DFT results

formula	space group	system	functional	remark	result
Cu2HgSnS4	I-42m, #121	dilute Ga solute	DFT-r2SCAN	it replaces Sn; with a chemical potential of -0.51 eV for the replaced atom	heat of solution from its element -1.32 eV
Li4SeO5	C2/c	O vacancy, site 8f at 0.18 0.33 0.66	r²SCAN with HSE06 band edges	further charges may be stable	emission width at 300 K (electron capture at charge +1) 0.80 eV
La3CoWO6S3	P63/m, #176	S vacancy	r²SCAN with HSE06 band edges	further charges may be stable	emission width at 300 K (hole capture at charge 0) 0.29 eV
C26H36Cd2N2S6 (001) surface	P-1, #2	top layer H, then CH4 (out of CdCH6), C (out of CS) and CNH2, from the bulk band edges	DFT-HSE06	-	electron affinity 0.71 eV